According to LC-ωPBE-D3(BJ)/SMD//B3LYP-D4, the aqueous cleavage of the Si-Si bond of Si(AsH2)(SiH3)(OH)-SiH3 (a cluster model of silicon with arsenic) by OH⁻ (3 further explicit waters, etchant at 1 mol/L, associative path) (remark: this method missed its lab check) has a Gibbs energy barrier at 25 °C (largest rise from the reactants or any minimum reached first) of 59.6 kJ/mol and a log10 of the Eyring rate per bond in s⁻¹ (25 °C, 1 mol/L of etchant) of 2.4.
At the transition-state theory on r2SCAN+rVV10 level, the reaction N2H4(g) → NH2* + NH2* (dissociative adsorption; NH2 goes to the N rest atom and NH2 to the Ga adatom) at an adatom and the nearest rest atom (bare Ga and bare N) on clean GaN(000-1)-2×2 with Ga adatoms (1.05 nm² cell) (remark: this method missed its lab check on barriers) shows a log10 of the rate of crossing the barrier in s⁻¹ (from the gas at 1 Torr, per free site, 700 °C) of 4.3, a log10 of the rate of crossing the barrier in s⁻¹ (from the gas at 1 Torr, per free site, 900 °C) of 4.0, a log10 of the rate of crossing the barrier in s⁻¹ (from the gas at 1 Torr, per free site, 1100 °C) of 3.7, a log10 of the rate constant of crossing the barrier in s⁻¹ (from the adsorbed state, 700 °C) of 6.4, a log10 of the rate constant of crossing the barrier in s⁻¹ (from the adsorbed state, 900 °C) of 7.5 and a log10 of the rate constant of crossing the barrier in s⁻¹ (from the adsorbed state, 1100 °C) of 8.3.
According to ωB97M-V//ωB97X-D3(BJ), the ligand redistribution SiCl$_4$(g) + SiH$_3$N(CH$_3$)$_2$(g) → SiCl$_3$N(CH$_3$)$_2$(g) + SiH$_3$Cl(g) has a Eckart tunneling factor at the highest transition state (100 °C) of 1, a Eckart tunneling factor at the highest transition state (200 °C) of 1, a Eckart tunneling factor at the highest transition state (300 °C) of 1 and a Eckart tunneling factor at the highest transition state (400 °C) of 1.
At the DFT-r2SCAN level, an O atom (bonded to 2 In and 1 Ga; 3.22 Å from the defect) at an O vacancy (charge +2; the missing O was bonded to 2 In and 1 Ga; nearest metals In at 2.5 Å, In at 2.6 Å, Ga at 2.6 Å, Ga at 3.2 Å and Zn at 3.2 Å) in amorphous InGaZnO4 (cooled at 3 K/ps) (remark: such values missed their lab check; a learned potential made the glass) shows a quadrupole coupling C_Q of ¹⁷O of 4.89 MHz and a field-gradient asymmetry η of 0.59.
At the DFT-HSE06 level, P on Si's site in 4H-SiC (P63mc) (in its lowest form at each charge) (remark: not checked against measurements) shows a change in formation energy at a hydrostatic volume change of -1.5% (charge +1, Fermi level at the valence band top) of -58 meV, a change in formation energy at a hydrostatic volume change of +1.5% (charge +1, Fermi level at the valence band top) of 57 meV, a change in formation energy at -2% biaxial strain in the (001) plane (charge +1, Fermi level at the valence band top) of -59 meV, a change in formation energy at +2% biaxial strain in the (001) plane (charge +1, Fermi level at the valence band top) of 222 meV, a change in formation energy at -1% strain under uniaxial stress along [100] (charge +1, Fermi level at the valence band top) of 41 meV and a change in formation energy at +1% strain under uniaxial stress along [100] (charge +1, Fermi level at the valence band top) of 63 meV.
According to ωB97X-D3(BJ), gaseous Sn(NHMe)4⁻ (doublet, anion of: tetrakis(methylamido)tin) has a zero-point energy of 5.792 eV.
At the r2SCAN on r2SCAN+rVV10 geometries level, a surface Rh atom (bonded to H and 9 Rh, and to B of the adsorbate; 0.1 Å above the adsorbate-free surface's top heavy atom; one of 3 alike) beside intact adsorbed BH3 on adsorbate-free Rh (111) facet (coverage 1.01 per nm²) shows a Bader charge of Rh (ground state) of -0.03 e and a Bader charge of Rh (with the core hole, counting its charge) of -0.14 e.
At the RPBE//rev-vdW-DF2 level, AlHI$_2$ on Al-terminated γ-TiAl(110) (remark: the same calculation in rev-vdW-DF2 missed its lab check) shows an adsorption energy (negative if bound) of -1.54 eV and a formation energy (against Al(s), HI(g) and H2(g)) of -2.99 eV.
At the HSE06//r2SCAN+rVV10 level, the removal of one surface atom as H2O(g) on reconstructed fluorinated rutile TiO$_2$(110) surface with terminal and bridging F, after adsorption of 3.5 HF/nm² (1.15 nm² cell) (remark: not checked against measurements; a rebuilt layer, which a real surface needn't reach; an upper bound; sensitive to the slab's thickness) shows a removal energy (at the easiest site found, with any ligands taken from the surface) of 1.05 eV.
At the PBE0-D3(BJ)/SMD//B3LYP-D4 level, the aqueous cleavage of the Si-O bond of Si(OH)2-O in the ring Si(OH)2O(Si(OH)2O)2 (a cluster model of strained SiO2) by water (3 further explicit waters, in pure water, associative path) (remark: this method missed its lab check) shows a Gibbs energy barrier at 25 °C (largest rise from the reactants or any minimum reached first) of 86.5 kJ/mol and a log10 of the Eyring rate per bond in s⁻¹ (25 °C, in pure water) of -2.4.
According to r2SCAN+rVV10 on rescaled rev-vdW-DF2 geometries, As in place of one Mo atom 0.1 Å below the Mo/Si-terminated tetragonal MoSi2(110) surface (As relaxes off the site) (remark: the same calculation in rev-vdW-DF2 missed its lab check on pure metals; metastable, as the impurity lies lower away from the site) has a substitution energy (As taken from gaseous AsH3 minus 3/2 H2, Mo returned to solid Mo) of 0.60 eV and a segregation energy (from the like site 4.6 Å deep, negative if this site is favored) of -4.48 eV.
According to rev-vdW-DF2 with HSE06 band edges, an interstitial C atom (C$_{i}$) in monoclinic ordered Sc$_{0.125}$Al$_{0.875}$N (Cm) (an ordered alloy, with the pure elements as reservoirs) (remark: a lower state may be missing; not checked against measurements) has a formation energy with Fermi level in mid gap of 5.33 eV and a most stable charge with Fermi level in mid gap of 1 e.
At the ωB97M-V//ωB97X-D3(BJ) level, gaseous InMe2(SMe) (name: (methanethiolato)dimethylindium) shows a change in the cation's energy on relaxing from the neutral's geometry of -0.52 eV.
According to RPBE on r2SCAN geometries, ruthenium in place of an niobium atom in amorphous NbN (mean over sites) (remark: not checked against measurements; a learned potential made the glass; sites were chosen for an easy hop of the host's atom) has a binding energy to a neighbouring Nb vacancy (positive if they attract) of -0.07 eV.
According to r2SCAN+rVV10, CF2 adsorbed on Si0.5Ge0.5(100)-(2×1), with one H on each dimer atom (coverage 0.82 per nm², intact) (remark: one random arrangement of the alloy; at best metastable, as a reacted form is lower in r2SCAN+rVV10) has a net Bader charge on the adsorbate of -0.03 e and a vacuum level shift on adsorption of -0.15 eV.
At the r2SCAN+rVV10 level, a neutral Si atom on Ga's site in GaN (0001) face covered with adsorbed hydrogen (H on three top atoms in four, 1.05 nm² cell) (remark: the polar slab has an unscreened field; the reference has a trapped carrier, so it depends on that one's depth) shows a mean length of the Si atom's bonds to the host (in the top atomic layer (a covered site)) of 1.78 Å, a mean length of the Si atom's bonds to the host (in the top atomic layer (a threefold site)) of 1.78 Å, a mean length of the Si atom's bonds to the host (in the third atomic layer) of 1.77 Å and a mean length of the Si atom's bonds to the host (in the fifth atomic layer) of 1.78 Å.
At the LAK on r2SCAN geometries level, an O atom (bonded to 1 Ga and 2 Zn; to 1 Ga and 3 Zn without the defect; 2.98 Å from the defect) at interstitial H (charge -1; as a hydroxyl; nearest metals Zn at 2.4 Å, Zn at 2.5 Å, Zn at 2.6 Å, Zn at 2.8 Å and Ga at 2.8 Å) in a-GaZnO (Ga:Zn = 2:1) (remark: such values missed their lab check; a learned potential made the glass; metals trap two of the electrons, and in HSE06 such forms are almost never as stable as charge +1; includes a lasting rearrangement of the glass) shows a quadrupole coupling C_Q of ¹⁷O of 4.56 MHz.
At the scalar-relativistic CCSD(T) level, an isolated pair of neutral Cr and Pt atoms (lowest electronic state found, head-on collision, by centre-of-mass energy) (remark: not checked against measurements) shows a distance of closest approach (at 300 eV) of 0.857 Å, a distance of closest approach (at 1000 eV) of 0.643 Å and a distance of closest approach (at 3000 eV) of 0.4631 Å.
At the DFT-HSE06 level, a Cr-on-Hf substitution (CrHf) in monoclinic HfO$_2$ (P2$_1$/c) (charge -1, spin 3/2, about C1 symmetry, nucleus: Cr with 6 O at 1.92 to 2.23 Å, part of the defect and with the most spin) (remark: transition-metal guests' couplings missed their lab check; the orbital term is left out, and may be large) shows an isotropic ⁵³Cr hyperfine coupling a of 31.8 MHz and an axial ⁵³Cr hyperfine coupling b (A∥ = a + 2b) of -1.20 MHz.
According to PBE0-D3(BJ)//ωB97X-D3(BJ), the gas-phase silylation NiCp2 + SiH4 → Ni(SiH3)Cp + CpH (remark: not checked against measurements) has a reaction enthalpy at 298 K of 136.1 kJ/mol.
At the DD-PBE0 on r2SCAN+rVV10 geometries level, Ca-substituted perovskite SrHfO$_3$ (2 Ca on Sr sites per 8 formula units) (one quasi-random cell, stress-free, space group P21/m) (remark: not checked against measurements) shows a calculated band gap of 6.43 eV.
At the rev-vdW-DF2 level, an ordered monolayer of the carboxylic acid C19H38O2 (R-COOH → RCOO* + ½ H2, R = octadecyl) on Ag(111) (clean surface) (4.63 molecules per nm², 1 per cell) shows a number of gauche bonds in the tails of 0 per cell, a mean number of bonds to the surface of 3 per molecule and a mean bond length from the molecule's O to the surface's Ag of 2.35 Å.
At the rev-vdW-DF2 level, IrCl(CO) dissociation into IrCl and CO on the Si-terminated (011) surface of IrSi (lattice axes b < a < c) shows a Ir-C distance in the transition state (breaking bond) of 2.62 Å, a magnitude of the transition state's imaginary frequency (rigid slab) of 115 cm-1, a net Bader charge on the adsorbate in the transition state of -0.98 e and a zero-point correction to the forward barrier of -0.02 eV.
At the RPBE//rev-vdW-DF2 level, the reaction SiHCl* → SiH* + Cl* on Si-terminated ZrSi2(021) (axes c < a < b) shows an activation barrier from the adsorbed reactant of 0.59 eV.